Calculated properties

formula; space group; case; method; formation energy [eV]
Cs₂CuNbS₄; Fddd; neutral vacancy on the S sublattice, sulfur-rich environment; r2SCAN; 3.71
CdZn₄Se₅; I-4; neutral vacancy on the Cd sublattice, cadmium-rich environment; r2SCAN+rVV10; 3.60
YMn2O5; Pbam; neutral Y vacancy, Y-rich; r2SCAN; 11.38
CaAg₂Bi₂; Cmcm; neutral vacancy on the Bi sublattice, bismuth-rich environment; r2SCAN+rVV10; 0.55
HfTi₃C₄; Pm-3m; neutral vacancy on the C sublattice, carbon-rich environment; r2SCAN; 0.44
LiGa₃As₂Te₂; P-4m2; neutral vacancy on the Ga sublattice, gallium-rich environment; r2SCAN; 3.18
LiCuIn₂Te₄; I-4; neutral vacancy on the Te sublattice, tellurium-rich environment; r2SCAN+rVV10; 2.19
CaGa₄O₇; C2/c; neutral vacancy on the O sublattice, oxygen-rich environment; r2SCAN; 4.11
NbCoGe; Pnma; neutral vacancy on the Nb sublattice, niobium-rich environment; PBEsol; 3.00
famatinite-type Cu₃SbSe₄; -; neutral vacancy on the Cu sublattice, copper-rich environment; r2SCAN; 0.45
lutetium orthoaluminate perovskite; -; neutral vacancy on the Al sublattice, aluminum-rich environment; r2SCAN; 12.90
KZnAs; P6₃/mmc; neutral vacancy on the Zn sublattice, zinc-rich environment; r2SCAN; 2.23
Rb₂AsS₃; C2/m; neutral vacancy on the S sublattice, sulfur-rich environment; r2SCAN; 0.78
Cs₂MgSnTe₄; I-42m; neutral vacancy on the Mg sublattice, magnesium-rich environment; r2SCAN+rVV10; 3.63
Ca₂PtTiO₆; P2₁/c; neutral vacancy on the O sublattice, oxygen-rich environment; r2SCAN; 2.77
CaHf(PO₄)₂; C2/m; neutral vacancy on the O sublattice, oxygen-rich environment; r2SCAN; 4.38
Ca₇Ga₃N₂; Cmmm; neutral vacancy on the N sublattice, nitrogen-rich environment; r2SCAN; 2.60
Ho₂PdO₄; Cmce; neutral vacancy on the O sublattice, oxygen-rich environment; r2SCAN; 2.94
La₃Nb₈O₂₄; C2/m; neutral vacancy on the O sublattice, oxygen-rich environment; r2SCAN; 4.57
K₂Pd₃S₄; Fddd; neutral vacancy on the Pd sublattice, palladium-rich environment; r2SCAN+rVV10; 2.22
ZnMnF6; R-3; neutral Mn vacancy, Mn-rich; r2SCAN+U; 15.57
DyUN₂; R-3m; neutral vacancy on the N sublattice, nitrogen-rich environment; r2SCAN; 4.64
Pr2InTe; Cmcm; neutral In vacancy, In-rich; r2SCAN+rVV10; 2.55
Ba₂IrO₆; Fm-3m; neutral vacancy on the O sublattice, oxygen-rich environment; r2SCAN; -0.33
rock-salt BaSe; Fm-3m; neutral Se vacancy, Se-rich; r2SCAN+rVV10; 4.94
Ca3Ga3NbSi2O14; P321; neutral O vacancy, O-rich; r2SCAN; 4.93
K3AsS3; P213; neutral S vacancy, S-rich; r2SCAN; 2.38
InV₂O₅; Cmcm; neutral vacancy on the O sublattice, oxygen-rich environment; r2SCAN; 3.83
LaCu₃Ni₄O₁₂; Im-3; neutral vacancy on the O sublattice, oxygen-rich environment; r2SCAN; 1.86
Fe₅Ga₂Si; I4/mmm; neutral vacancy on the Fe sublattice, iron-rich environment; r2SCAN; 0.97
strontium diazide; Fddd; neutral vacancy on the N sublattice, nitrogen-rich environment; r2SCANh; 0.59
SrPdSi; P213; neutral Sr vacancy, Sr-rich; r2SCAN; 3.28